{"formula": "amorphous InZnO_x (In/Zn = 1/2)", "case": "O atom (bonded to 1 In and 2 Zn; 3.33 Å from the defect) at an O vacancy holding one H (charge -1; as H on metal; the missing O was bonded to 5 Zn; nearest metals Zn at 1.8 Å, Zn at 1.9 Å, Zn at 2.1 Å, Zn at 2.2 Å and Zn at 2.3 Å)", "xc": "DFT-r2SCAN", "remark": "not checked against measurements; a learned potential made the glass; it may ionize in a larger cell; metals trap two of the electrons, and in HSE06 such forms are almost never as stable as charge +1; without the cell's charged background, about 0.2 eV higher per unit of positive charge; with the core hole its sign may differ", "initial-state O 1s binding-energy shift (relative to its element's mean in the defect-free film) [eV]": -0.51, "initial-state O 1s binding-energy shift (relative to the same atom without the defect) [eV]": 0.01}
{"formula": "θ-aluminum oxide", "case": "Hf-for-Al substitution complexed with an O monovacancy (HfAl–VO), charge 0, spin 1/2, on the Al site with 6 O at a mean 1.93 Å and the O site with 3 Al at a mean 1.79 Å, about Cs symmetry, nucleus: Al with 6 O at 1.86 to 2.02 Å, 3.21 Å from the atom with the most spin, mean of 2 alike", "xc": "PBEsol on HSE06 geometries", "remark": "the isotropic part lacks core polarization", "isotropic ²⁷Al hyperfine coupling a [MHz]": 13.0, "axial ²⁷Al hyperfine coupling b (A∥ = a + 2b) [MHz]": 0.69}
{"formula": "CF2 adsorbed on α-quartz SiO2(10-10) with 7.6 vicinal silanols per nm²", "case": "coverage 0.76 per nm², intact", "xc": "ωB97M-V//r²SCAN+rVV10", "remark": "the same calculation in r2SCAN+rVV10 missed its lab check; at best metastable, as a reacted form is lower in r2SCAN+rVV10", "adsorption energy (negative if bound) [eV]": -0.33}
{"formula": "O2* → 2 O* step over Rh(211) with ethylcyclopentadienyl (EtCp) preadsorbed at 1.7 ligands/nm²", "case": "simulation cell of 1.78 nm² in the surface plane", "xc": "harmonic transition-state theory on rev-vdW-DF2", "remark": "this method missed its lab check on clean surfaces' barriers; it may split as it lands", "log10 of the forward rate constant in s⁻¹ (200 °C)": 11.5, "log10 of the forward rate constant in s⁻¹ (300 °C)": 11.8, "log10 of the forward rate constant in s⁻¹ (400 °C)": 12.0}
{"formula": "ZrO2(-111) (monoclinic, hydroxylated, bridging OH at 4.5 nm⁻²)", "case": "C atom (bonded to 3 H and O) of intact adsorbed SiMe3(OMe), 0.75 nm⁻² coverage", "xc": "HSE06 ΔSCF on r²SCAN+rVV10 geometries", "remark": "not checked against measurements; a bond of the surface opens", "core-level C 1s binding-energy shift (relative to C bonded to 3 H and O in gaseous SiMe3(OMe)) [eV]": -0.94}
{"formula": "the transition state in the aqueous cleavage of the Mo-N bond of MoO2(OH)-NHMoO2OH (a cluster model of the oxidised surface of a nitride of Mo) by OH⁻", "case": "3 further explicit waters, etchant at 1 mol/L, hydrolysis; at this point: Mo-N breaks", "xc": "ωB97M-V/SMD//B3LYP-D4", "Mo-N Wiberg bond order (bond to the leaving group)": 0.05, "intrinsic atomic orbital charge on the central Mo [e]": 1.88, "intrinsic atomic orbital charge on the leaving N [e]": -0.95}
{"formula": "GaN(10-10) slab with a single H adsorbed on every top-layer N and a single NH2 on every top-layer Ga", "case": "band of the wag of NH2 bonded to Ga (mixed with the rock of NH2 bonded to Ga; the higher in wavenumber of 2 such; one mode per cell) at the reacting site after the step N-H* + HfCl4 → N-HfCl3* + HCl, lateral cell size 1.0 nm²", "xc": "r²SCAN+rVV10", "remark": "not checked against measurements; the product may have lower forms", "infrared intensity (per cell, field normal to the surface) [km/mol]": 1.4}
{"formula": "β-Si3N4(10-10) with 4.5 NH2 and 4.5 NH per nm²", "case": "etch step (*N)2Si(OH)2 + H2O(g) → (*N)Si(OH)3 + *NH (H2O breaking the Si-N back bond, with a neighbouring group of the surface as the proton's relay; once the site has reacted with 1 H2O), 1.32 nm² cell", "xc": "transition-state theory on HSE06-D3(BJ)//r²SCAN+rVV10 with a CCSD(T) cluster correction", "remark": "r2SCAN+rVV10 missed its lab check on barriers", "log10 of the rate of crossing the barrier in s⁻¹ (from the gas at 1 Torr, per free site, 25 °C)": -22.1, "log10 of the rate of crossing the barrier in s⁻¹ (from the gas at 1 Torr, per free site, 250 °C)": -11.6, "log10 of the rate of crossing the barrier in s⁻¹ (from the gas at 1 Torr, per free site, 600 °C)": -5.9, "log10 of the rate constant of crossing the barrier in s⁻¹ (from the adsorbed state, 25 °C)": -21.1, "log10 of the rate constant of crossing the barrier in s⁻¹ (from the adsorbed state, 250 °C)": -6.8, "log10 of the rate constant of crossing the barrier in s⁻¹ (from the adsorbed state, 600 °C)": 0.8}
{"formula": "O vacancy in amorphous In–Mg–Zn–O with a cation ratio In:Mg:Zn of 3:1:2", "xc": "HISS", "remark": "a learned potential made the glass; not checked against measurements", "standard deviation over sites of the lowest single-hop barrier (charge +2, the vacancy moves) [eV]": 0.38}
{"formula": "otherwise H-terminated Si(110)", "case": "band of the Si-H stretch of SiH bonded to three Si (one mode per cell) beside the reacting site before the step SbH3(g) → SbH2* + H* (at two bonded surface atoms (bare Si and bare Si)), lateral cell size 1.3 nm²", "xc": "DFT-PBEsol", "remark": "not checked against measurements; rough, from few k-points", "infrared intensity (per cell, summed over both in-plane directions) [km/mol]": 68}
{"formula": "chlorinated monoclinic HfO2(-111), with 9.2 Cl per nm²", "case": "reaction Hf(dmpe)* + 4 Cl* → Hf vacancy + HfCl4(dmpe)(g) (dmpe = 1,2-bis(dimethylphosphino)ethane) at a top Hf atom (originally bonded to 4 O and 3 Cl), 1.31 nm² cell", "xc": "rev-vdW-DF2//r²SCAN+rVV10", "remark": "not checked against measurements; includes the strain of a crowded layer; may include a rearrangement of the surface", "desorption energy of the etch product [eV]": 1.40}
{"formula": "calcium-doped InP (F-43m) with a dopant concentration of 6.1×10²⁰ atoms/cm³ (3.12% of the indium replaced)", "case": "ordered neutral dopants, r2SCAN+rVV10 lattice parameters of the pristine host, spin-orbit coupling neglected", "xc": "HSE06 on r²SCAN geometries", "remark": "not checked against measurements", "Fermi level below the valence band edge (undoped host with as many holes in rigid bands) [eV]": 0.182, "density of states at the Fermi level (undoped host with as many holes in rigid bands) [per eV per cm³]": 5.1e+21}